- ordered Hf0.5Zr0.5O2 (space group Pc, no. 7), substitutional Co on the Hf site (Co(Hf)), polar orthorhombic phase, Hf and Zr in alternate (001) planes, charge -3, spin 1, about C1 symmetry, nucleus: Hf with 8 O at 2.03 to 2.88 Å, 4.7 Å from the atom with the most spin: r2SCAN on HSE06 geometries (remark: hardly checked against measurements for such a metal; the isotropic part lacks core polarization) isotropic ¹⁷⁷Hf hyperfine coupling a -0.74 MHz, axial ¹⁷⁷Hf hyperfine coupling b (A∥ = a + 2b) 0.05 MHz
- monoclinic HfO2, pair made of substitutional Sc on the Hf site and substitutional Sc on the Hf site (Sc(Hf)–Sc(Hf)), charge -1, spin 1/2, about C1 symmetry, nucleus: Hf with 7 O at 2.04 to 2.23 Å, 2.21 Å from the atom with the most spin: HSE06 (remark: this charge is never the stable one; the isotropic part lacks core polarization) isotropic ¹⁷⁷Hf hyperfine coupling a -16.3 MHz, axial ¹⁷⁷Hf hyperfine coupling b (A∥ = a + 2b) -0.71 MHz
- monoclinic ZrO2 (space group P21/c), Hf on Zr's site next to interstitial O, charge +1, spin 1/2, about C1 symmetry, nucleus: Hf with 8 O at 2.04 to 2.81 Å, part of the defect, 2.81 Å from the atom with the most spin: DD-PBE0 on HSE06 geometries (remark: this charge is never the stable one; the isotropic part lacks core polarization) isotropic ¹⁷⁷Hf hyperfine coupling a 5.40 MHz, axial ¹⁷⁷Hf hyperfine coupling b (A∥ = a + 2b) 2.09 MHz
- zircon-type HfSiO4, pair made of an O vacancy and substitutional La on the Hf site (V(O)–La(Hf)), charge -2, spin 1/2, about Cs symmetry, nucleus: Hf with 8 O at 2.09 to 2.35 Å, 3.54 Å from the atom with the most spin: HSE06 (remark: hardly checked against measurements for such a metal; the orbital term is left out, and may be large; the isotropic part lacks core polarization) isotropic ¹⁷⁷Hf hyperfine coupling a 10.6 MHz, axial ¹⁷⁷Hf hyperfine coupling b (A∥ = a + 2b) -0.35 MHz